Computed values

derived from ABINIT (r²SCAN) and from the RPA on formation and cohesion (on r²SCAN's orbitals) gives CsCl-type lead sulfide an absolute deviation of the functional's formation energy E_f from the RPA value of 0.001 eV/atom.
derived from our DFT code (r²SCAN) and from the RPA on formation and cohesion (on r²SCAN's orbitals) gives Ti6CN2 (No. 12) an absolute deviation of the functional's formation energy E_f from the RPA value of 0.123 eV/atom.
derived from our DFT code (r²SCAN) and from the RPA on formation and cohesion (on r²SCAN's orbitals) predicts that Hf3CuO (No. 63) has an absolute deviation of the functional's formation energy E_f from the RPA value of 0.068 eV/atom.
derived from VASP (r²SCAN) and from the RPA on formation and cohesion (on r²SCAN's orbitals) predicts that fcc lanthanum (No. 225) has an absolute deviation of the functional's formation energy E_f from the RPA value of 0.012 eV/atom.
derived from our DFT code (r²SCAN) and from the RPA on formation and cohesion (on r²SCAN's orbitals) predicts that Sc6O5 (No. 12) has an absolute deviation of the functional's formation energy E_f from the RPA value of 0.06 eV/atom.
derived from our DFT code (r²SCAN) and from the RPA on formation and cohesion (on r²SCAN's orbitals) predicts that Hf6ON (No. 148) has an absolute deviation of the functional's formation energy E_f from the RPA value of 0.075 eV/atom.
derived from our DFT code (r²SCAN) and from the RPA on formation and cohesion (on r²SCAN's orbitals) gives rock-salt titanium nitride an absolute deviation of the functional's formation energy E_f from the RPA value of 0.183 eV/atom.
derived from our DFT code (r²SCAN) and from the RPA on formation and cohesion (on r²SCAN's orbitals) gives BiSc2O2 (No. 139) an absolute deviation of the functional's formation energy E_f from the RPA value of 0.04 eV/atom.